DFT results

formula; symmetry; theory; result
GaMnCrC; #164; DFT (r2SCAN); "average Cr Bader charge 0.96 e; average Mn Bader charge 0.83 e; average Ga Bader charge -0.32 e; average C Bader charge -1.46 e"
Pd8Mn2Si; #71; DFT (r2SCAN); "Mn 3d partial density of states at the Fermi level per eV per Mn atom 0.16; Pd 4d partial density of states at the Fermi level per eV per Pd atom 0.19; Si 3p partial density of states at the Fermi level per eV per Si atom 0.35"
HgTl2K2Br6; #12; r²SCAN+rVV10 shifted to the HSE06 gap; "n(0) 1.99; high-frequency dielectric constant ε_∞ 3.94; refractive index at a wavelength of 589 nm 2.09; birefringence in the long-wavelength limit 0.094; birefringence at 589 nm 0.153; Abbe coefficient 10"
Rb2U3OsO12; C2/m; DFT (r2SCAN); V/N 18.1 Å3/atom
CuMn2Hf3; #123; DFT (r2SCAN); "bulk resistivity times mean free path along the axis where the product is largest 16.1 ×10⁻¹⁶ Ω m²; spin polarisation of the current 22 %"
Li3CmSb2; P-3m1; hybrid DFT (HSE06); calculated VBM–CBM gap 0.00 eV
BaB2S6; #64; DFT (r2SCAN); "shear modulus μ 16.3 GPa; Young's modulus of elasticity 41.9 GPa; Poisson's ratio 0.28; mass density 3.01 g/cc; K 27.0 GPa; universal elastic anisotropy index 5.8"
Mo3Ti5; #25; DFT (r2SCAN); "color coordinate L* 80; a* coordinate in CIELAB color space 0.00; b* 3; chroma C* 3"
AgTiSc; #129; DFT (r2SCAN); E_form -0.12 eV per atom
Ni5Co2Cr; #55; DFT (r2SCAN); V/N 10.9 Å3/atom
C20H34N2NiO4P2S4; #2; r²SCAN+rVV10; "number of 2p electrons per nitrogen atom in filled states 3.4; occupied N 2p band center relative to the valence band maximum -5.32 eV; number of 1s electrons per hydrogen atom in filled states 0.7; occupied H 1s band center relative to the valence band maximum -6.01 eV; number of 3d electrons per nickel atom in filled states 8.4; occupied Ni 3d band center relative to the valence band maximum -1.99 eV"
VK2F6; #12; r²SCAN+U; calculated E_g (direct) 1.33 eV
MgPdAu4; C2/m; DFT (r2SCAN); "Pd quadrupolar coupling constant C_Q (absolute value) 86.1 MHz; max. NQR freq. (Pd) 25.3 MHz"
Sn2Au4K; #120; DFT (r2SCAN); "main component V_zz of the EFG tensor at K 3.52 ×10²¹ V/m²; potassium electric field gradient (EFG) asymmetry parameter 0.37; K quadrupolar coupling constant C_Q (absolute value) 5.13 MHz; max. NQR freq. (K) 2.62 MHz; main component V_zz of the EFG tensor at Sn -17.7 ×10²¹ V/m²; tin electric field gradient (EFG) asymmetry parameter 0.18"
Ga4ZnPt3La2; #115; DFT (r2SCAN); "La 5d partial density of states at the Fermi level per eV per La atom 0.90; La 4f partial density of states at the Fermi level per eV per La atom 0.092; Pt 5d partial density of states at the Fermi level per eV per Pt atom 0.30; Zn 3d partial density of states at the Fermi level per eV per Zn atom 0.016; Ga 4s partial density of states at the Fermi level per eV per Ga atom 0.040; Ga 4p partial density of states at the Fermi level per eV per Ga atom 0.60"
YAgCr2O8; I-4m2; DFT (r2SCAN); conduction-band effective mass 1.70 m_0